{"formula": "LaRhP", "sg": "P63/mmc", "case": "As substituting for P, 1 in 8", "xc": "r2SCAN", "electronic density of states near the Fermi level (within about 0.4 eV) [states/eV per atom]": 0.717}